Calculated properties

orthorhombic TaMo3Au2 (Amm2, no. 38) by r2SCAN meta-GGA -> volume per atom 16.5 Å^3/atom
orthorhombic LaNiC2 (Amm2, no. 38) by vdW-DF-C09 -> volume per atom 13.6 Å^3/atom